compound; space group; system; theory; remark; resistivity of a 5 nm wide square wire at 295 K [μΩ-cm]; resistivity of a 10 nm wide square wire at 295 K [μΩ-cm]; resistivity of a 20 nm wide square wire at 295 K [μΩ-cm]
Ni3Sn4; No. 12; (101) single crystal, in-plane transport perpendicular to [010], fully diffuse surface scattering (p = 0); r2SCAN + a Boltzmann size-effect model; "not checked against measurements; its bulk resistivity comes from a calculation that missed its lab check"; 54.3; 34.7; 24.8
CaAu2; No. 74; (011) single crystal, in-plane transport perpendicular to [100], fully diffuse surface scattering (p = 0); r2SCAN + a Boltzmann size-effect model; "not checked against measurements; its bulk resistivity comes from a calculation that missed its lab check"; 48.8; 32.1; 23.1
monoclinic CoGe; -; (001) single crystal, in-plane transport perpendicular to [010], fully diffuse surface scattering (p = 0); r2SCAN + a Boltzmann size-effect model; "not checked against measurements; its bulk resistivity comes from a calculation that missed its lab check"; 145; 95.9; 71.6
MoB; No. 141; (100) single crystal, in-plane transport perpendicular to [010], fully diffuse surface scattering (p = 0); r2SCAN + a Boltzmann size-effect model; "not checked against measurements; its bulk resistivity comes from a calculation that missed its lab check"; 46.5; 30.9; 23.2